crystal; space group; case; experimental value; functional; result
VSnSe4; P-3m1; ε_[11-20] = -1%, uniaxial; -; PBE+D3(BJ); magnetic moment per atom 0.19 μB/atom
W5Mo2; I4/mmm; -; -; GGA-PBEsol; average volume per atom 15.7 Å³/atom
GeS; R3m; -0.75% equibiaxial strain in (0001); unstrained GeS (Pnma): band gap 1.8 eV (300 K); AM05; calculated band gap Eg 0.29 eV
Pd6Ge2Si; P-6; -; -; PET-OMat-S (machine-learned potential); average volume per atom 15.2 Å³/atom